Simulation summary

Q: What does optB88-vdW//rev-vdW-DF2 give for the reaction SiH4* → SiH3* + H* on Si-terminated tetragonal WSi2(112) precovered with 14.5 Si per nm² (1.24 nm² cell) (remark: the same calculation in rev-vdW-DF2 missed its lab check on clean surfaces' barriers; the surface itself rearranges; the layer rearranges into a lower form than its reference; an adsorbed state may be short-lived; the search may have missed a lower arrangement of the layer)?
A: The forward barrier E_a,fwd, referenced to the adsorbed reactant is 0.44 eV.

Task: estimate the RPBE//rev-vdW-DF2 result for the reaction cyclo[CH(Si)CHCHCHCH]* → (Cp)* + Si* on Co/Si-terminated CoSi2(110).
Answer: forward barrier E_a,fwd, referenced to the adsorbed reactant 0.91 eV

Q: What does rev-vdW-DF2 give for the CH3CH2CH2CH2* → CH3CH2CH2CH* + H* step on a θ-CuAl2(101) slab with mixed Al/Cu termination (remark: this method missed its lab check)?
A: The forward barrier E_a,fwd, referenced to the adsorbed reactant is 1.29 eV.

Q: What does r²SCAN+rVV10//rev-vdW-DF2 give for cyclo[C(CHCH2)CHCHCHCH]* -> cyclo[C(CHCH2)CCHCHCH]* + H* on Al-terminated NiAl(100) (remark: the same calculation in rev-vdW-DF2 missed its lab check)?
A: The forward barrier E_a,fwd, referenced to the adsorbed reactant is 2.21 eV.

Task: estimate the r²SCAN+rVV10//rev-vdW-DF2 result for Rh(acac)(CO)2_ad → Rh(CH3C(O)CHC(CH2)O)(CO)2_ad + H_ad on rhodium (211) bearing 4.5 preadsorbed Si per nm² (1.78 nm² cell, acac: acetylacetonate) (remark: the same calculation in rev-vdW-DF2 missed its lab check on clean surfaces' barriers; the slab's lower magnetic state isn't used).
Answer: forward barrier E_a,fwd, referenced to the adsorbed reactant 0.63 eV, E_a,app (from the gas-phase reactant) -3.70 eV and transition-state destabilisation relative to the clean surface, both energies referenced to the gas (positive = less stable) 0.60 eV

Q: What does optB88-vdW//rev-vdW-DF2 give for Ru(CO)5(a) → Ru(CO)4(a) + CO(a) on oxygen-precovered ruthenium (0001) at 5.0 O nm⁻² (1.59 nm² cell) (remark: the same calculation in rev-vdW-DF2 missed its lab check on clean surfaces' barriers; a ligand is bound by another atom than usual; an adsorbed state may be short-lived)?
A: The forward barrier E_a,fwd, referenced to the adsorbed reactant is 0.00 eV.

Q: What does RPBE//rev-vdW-DF2 give for the surface reaction MoOCl_ads → MoCl_ads + O_ads on tetragonal MoSi2(110) terminated by both Mo and Si atoms (remark: the saddle has no imaginary mode on a rigid slab)?
A: The forward barrier E_a,fwd, referenced to the adsorbed reactant is 1.43 eV.

Q: What does rev-vdW-DF2 give for the reaction Ir(CH2CHCHCH2)(Cp)* → Ir(Cp)* + CH2CHCHCH2* on Ir(111) precovered with 5.6 NH per nm² (1.61 nm² cell) (remark: this method missed its lab check on clean surfaces' barriers; the layer rearranges into a lower form than its reference; the layer has a lower arrangement that the search missed; counts from the reactant's rearranged layer; the top may be too high, as its layer is in a higher form than the reactant's; the search may have missed a lower arrangement of the layer; DFT didn't follow the whole path)?
A: The forward barrier E_a,fwd, referenced to the adsorbed reactant is 2.29 eV.